Simulation summary

| Compound | Symmetry | Functional | Bulk modulus [GPa] |
|---|---|---|---|
| ErAlO3 | Pnma | DFT-PBE | 196 |